- farringtonite trimagnesium phosphate [P2₁/c, #14]: DD-RSH-CAM calculated DD-RSH-CAM band gap 10.12 eV
- Mg₄Cd₁₁BeTe₁₆ [I-42m, #121]: HSEsol calculated electronic band gap 2.00 eV
- pentacopper silicide (Cu₅Si) [P-62m, #189], (10-10) surface: r2SCAN+rVV10 specific surface energy 1.82 J/m2
- HfNiSi2 [P4/nmm]: r2SCAN (remark: the magnetic order is undecided) net magnetization 0.00 μB per atom
- monazite-type lanthanum vanadate: r2SCAN+rVV10 formation energy from the elements -3.33 eV atom⁻¹
- Ag2HgSnSeS3 [Cm]: r2SCAN+rVV10, harmonic r2SCAN frequency of the lowest optical mode at Γ (negative values denote imaginary frequencies) 14 cm⁻¹, r2SCAN maximum zone-center phonon frequency without the nonanalytic correction 338 cm⁻¹, lowest cell-doubling phonon frequency (r2SCAN, negative if imaginary) 12 cm⁻¹, r²SCAN minimum phonon frequency (negative if imaginary, otherwise set to 0) 0 cm⁻¹, max. phonon freq. (r2SCAN) 345 cm⁻¹, ⟨ωph⟩ (r2SCAN) 150 cm⁻¹
- BaGeTeO₆ [P312, #149]: r2SCAN+rVV10 net magnetization 0.00 μB per atom
- SnS2 [Fd-3m], Sc on Sn's site: the study of a defect (r2SCAN, along one configuration coordinate) full width at half-maximum (FWHM) of the defect-related PL band at 300 K 0.44 eV, Huang-Rhys factor of the defect 23.8
- LiTaN₂ [R-3m, #166]: r2SCAN volume 10.4 A^3/atom
- rock-salt magnesium sulphide: r2SCAN+rVV10 elongation of the equilibrium crystal habit 1, flatness of the minimum-surface-energy crystal shape 1, proportion of the equilibrium particle surface occupied by the dominant facet type 100 %, Wulff-shape surface energy Σγ_hkl A_hkl/ΣA_hkl 0.63 J/m2, E_f of a 5 nm nanoparticle -1.597 eV atom⁻¹, sphericity of the Wulff shape 0.81
- BiScO₂ [P6₃/mmc, #194]: r2SCAN shear modulus G 46 GPa, E 124 GPa
- Ti₅N₂ [C2/c, #15], dilute Cr impurity: r2SCAN Cr solution energy E_sol 1.04 eV, Cr dissolution enthalpy under solute-saturated conditions 1.04 eV, Cr solute misfit volume ΔV -3.3 Å3
- Ta₄C₃ [R3m, #160]: RPBE (remark: +0.39 eV on another face) E_ads(H) − E_ads(OH) (RPBE) 0.79 eV
- Ti2Mn4Al3 [P-3m1], (02-23) surface: r2SCAN specific surface energy 1.73 J/m2
- SmTmO3 [Pnma]: r2SCAN+rVV10 volume 13.9 A^3/atom
- HfRhGa [P-62m, #189]: r2SCAN formation energy from the elements -0.88 eV atom⁻¹